Simulation summary

1. pristine TiN(100), surface Ti atom (bonded to 5 N, and to C of the adsorbate; 0.1 Å below the adsorbate-free surface's top heavy atom; one of 2 alike) beside intact adsorbed AlMe3, 0.86 nm⁻² coverage: RPBE ΔSCF on r2SCAN+rVV10 geometries (remark: its lab check passed, but had no case like this; its calibration, in a metal, may not carry over) core-level Ti 2p3/2 binding energy (from the Fermi level, calibrated to one measured line) 454.81 eV
2. clean C54-TiSi₂(001), surface Ti atom (bonded to 7 Si, and to N of the adsorbate; 0.2 Å above the adsorbate-free surface's top heavy atom; one of 2 alike) beside reacted Sn(NMe2)4 (split into C2H6NSn (on Si and Ti), 2 × C2H6N (on Ti) and C2H6N (on Si)), 0.64 nm⁻² coverage: r2SCAN ΔSCF on r2SCAN+rVV10 geometries (remark: its lab check passed, but had no case like this; the thin slab distorts; the surface is metastable, as it has a lower form; its calibration, in a metal, may not carry over; other products may be lower) core-level Ti 2p3/2 binding energy (from the Fermi level, calibrated to one measured line) 454.17 eV
3. fluorinated rutile TiO2(110), with 5.2 terminal F and 5.2 bridging F per nm², surface Ti atom (bonded to F and 5 O; 1.8 Å below the surface's top heavy atom; one of 6 alike): r2SCAN ΔSCF on r2SCAN+rVV10 geometries (remark: its lab check passed, but had no case like this; one of several forms of this termination; the surface is metastable, as it has a lower form; its calibration, in a metal, may not carry over; less sure for a transition metal in a compound) core-level Ti 2p3/2 binding energy (from the vacuum level, calibrated to one measured line) 465.39 eV
4. m-phase ZrO₂(010) film between TiN(001) contacts with 5.5 added oxygen atoms per square nanometer, Ti atom (bonded to 5 N at 1.96 to 2.16 Å and 1 O at 2.16 Å; bonded to the added O; 2.2 Å into the electrode from the electrode's outer plane) at O on N's site (4.3 Å into the electrode from the electrode's outer plane) in a stack: r2SCAN ΔSCF (remark: atoms' shifts narrowly missed their lab check; one small model of the interface) core-level Ti 2p3/2 binding energy (from the Fermi level, calibrated to one measured line) 455.34 eV, core-level Ti 2p binding-energy shift (relative to the mean line inside the electrode without the defect) 0.30 eV
5. OH-terminated α-cristobalite SiO₂(101) bearing 4.9 single Si–OH groups per square nanometer, Ti atom (bonded to 4 Br, and to O of the surface) of intact adsorbed TiBr4, 0.61 nm⁻² coverage: r2SCAN ΔSCF on r2SCAN+rVV10 geometries (remark: its lab check passed, but had no case like this; its calibration, in a metal, may not carry over; less sure for a transition metal in a compound) core-level Ti 2p3/2 binding energy (from the vacuum level of the adsorbate-free surface, calibrated to one measured line) 463.54 eV
6. m-phase HfO₂(010) film between TiN(001) contacts with 3.7 added oxygen atoms per square nanometer, Ti atom (bonded to 6 N at 2.10 to 2.15 Å; 4.2 Å into the electrode from the electrode's outer plane) in a stack: r2SCAN ΔSCF (remark: atoms' shifts narrowly missed their lab check; one small model of the interface) core-level Ti 2p3/2 binding energy (from the Fermi level, calibrated to one measured line) 454.97 eV, core-level Ti 2p binding-energy shift (relative to the mean line inside the electrode) 0.01 eV
7. bare amorphous Al₂O₃ substrate, Ti atom (in Cl3Ti; bonded to 3 Cl, and to 2 O of the surface) of reacted TiCl4 (split into Cl3Ti (on Al and O) and Cl (on Al)), 0.90 nm⁻² coverage: PBEsol ΔSCF on r2SCAN+rVV10 geometries (remark: its lab check passed, but had no case like this; one small patch, and a learned potential made the glass; its calibration, in a metal, may not carry over; other products may be lower; less sure, as electrons probably drifted into a level that the hole pulls down; less sure for a transition metal in a compound) core-level Ti 2p3/2 binding energy (from the vacuum level of the adsorbate-free surface, calibrated to one measured line) 463.72 eV
8. gaseous tetramethoxotitanium (Ti(OMe)4), Ti atom (bonded to 4 O), one molecule in free space: HSE06 ΔSCF on r2SCAN+rVV10 geometries (remark: its calibration, in a metal, may not carry over; less sure for a transition metal in a compound) core-level Ti 2p3/2 binding energy (from the vacuum level, calibrated to one measured line) 462.83 eV
9. orthorhombic-phase Hf₀.₅Zr₀.₅O₂ with TiN(111) top and bottom electrodes and 5.6 O atoms added per nm², Ti atom (bonded to 2 O at 1.92 to 2.60 Å and 3 N at 2.03 to 2.04 Å; in the electrode's outer plane that the polarization points away from) in a stack: LAK ΔSCF on r2SCAN geometries (remark: atoms' shifts narrowly missed their lab check; one small model of the interface; the oxide has a head-to-head domain wall) core-level Ti 2p3/2 binding energy (from the Fermi level, calibrated to one measured line) 454.71 eV, core-level Ti 2p binding-energy shift (relative to the mean line inside the electrode) -0.31 eV
10. bare monoclinic HfO2(001), Ti atom (in Cl3Ti; bonded to 3 Cl, and to 2 O of the surface) of reacted TiCl4 (split into Cl3Ti (on Hf and O) and Cl (on Hf)), coverage 0.95 per nm²: PBEsol ΔSCF on r2SCAN+rVV10 geometries (remark: its lab check passed, but had no case like this; the surface is metastable, as it has a lower form; its calibration, in a metal, may not carry over; other products may be lower; less sure, as electrons probably drifted into a level that the hole pulls down; less sure for a transition metal in a compound) core-level Ti 2p3/2 binding energy (from the vacuum level of the adsorbate-free surface, calibrated to one measured line) 462.94 eV
11. H/Ru(0001) (1 ML, fcc hollow), Ti atom (in C8H25N4Ti, which has no bond to the surface; bonded to 4 N) of reacted Ti(NMe2)4 (turned into C8H25N4Ti (with H from the slab, with no bond to the surface)), 0.99 nm⁻² coverage: RPBE ΔSCF on r2SCAN+rVV10 geometries (remark: its lab check passed, but had no case like this; its calibration, in a metal, may not carry over; other products may be lower; a charge-transfer final state, so the main line may lie higher; less sure for a transition metal in a compound) core-level Ti 2p3/2 binding energy (from the Fermi level, calibrated to one measured line) 455.51 eV